Simulation summary

Within DFT-r2SCAN, Ta on Al's site in zinc-blende AlAs (space group F-43m) (charge +2) is found to have a d_Ta–As (4 nearest As) of 2.48 angstrom and a Ta–As bond-stretching force constant (4 nearest As neighbours) of 10.1 eV/Å².